DFT results

Q: What does DFT (PBEsol) give for Pt3NiGeSi3 in Pm (pressure: 8 GPa)?
A: The a-axis lattice constant is 5.391 Å, the lattice constant b is 3.528 Å, the unit-cell parameter c is 5.864 Å, the density is 11.92 g/cm³, the average nearest-neighbor distance ⟨dNN⟩ is 2.357 Å and the minimum first-shell distance around Pt is 2.327 Å.

Task: estimate the DFT (PBEsol) result for PdIr in R-3m (+1.2% biaxial strain parallel to (0001)).
Answer: a-axis lattice constant 2.758 Å, unit-cell parameter c 26.41 Å, density 17.11 g/cm³, average nearest-neighbor distance ⟨dNN⟩ 2.690 Å, minimum first-shell distance around Pd 2.727 Å and largest Pd–ligand distance in the first coordination shell 2.758 Å

Q: What does GFN1-xTB (tight binding) give for ordered Ge0.4Si0.6C in P3m1 (+3% biaxial strain parallel to (0001))?
A: The energy relative to the unstrained structure is 27.80 meV atom⁻¹ and the direction-averaged in-plane stress σip (positive for tension) is 12.04 GPa.

Task: estimate the DFT (PBEsol) result for Rb2AuCuO4 in Amm2 (fixed Cs2AuCuO4 cell).
Answer: d_avg (Rb site to first-shell neighbours) 3.170 Å

Task: estimate the HSE06@PBE result for an isolated sheet of Mg2H2O3 (biaxially strained in plane by +0.75%).
Answer: electron affinity χ 0.90 eV

Q: What does DFT (PBEsol) give for CuNi3In2 in P-6m2 (-0.5% biaxial strain parallel to (0001)) (remark: doubtful)?
A: The (0001) out-of-plane strain is 0.420 %.

Task: estimate the r2SCANh result for BaCaTi2O6 in I-42m.
Answer: calculated direct band gap 3.227 eV

Q: What does DFT (PBE) give for NiCu2 in I4/mmm (-0.8% biaxial strain parallel to (001))?
A: The a-axis lattice constant is 2.518 Å, the unit-cell parameter c is 10.87 Å, the density is 8.949 g/cm³, the average nearest-neighbor distance ⟨dNN⟩ is 2.518 Å, the minimum first-shell distance around Ni is 2.518 Å and the largest Ni–ligand distance in the first coordination shell is 2.522 Å.

In the lab, unstrained LiH (Fm-3m) shows a static permittivity of 13.2 (298 K, lithium-6 isotope).
Task: estimate the DFT (PBE) result for NaCl-type lithium hydride (-1% strain applied along the [111] axis).
Answer: static dielectric constant ε0 14.6

Q: What does PW91 give for HfPtS4 in P2/m?
A: The calculated Eg is 0.66 eV.

Q: What does PET-MAD-S 1.6 (machine-learned potential) give for Sn4Pb9Si3 in P3m1?
A: The bulk modulus B0 is 38 GPa.

Task: estimate the PET-MAD-S 1.6+D3(BJ) (machine-learned potential) result for Se3Cl2 in P21/c (+2.4% uniaxial strain along [100]).
Answer: average volume per atom 26.6 Å³/atom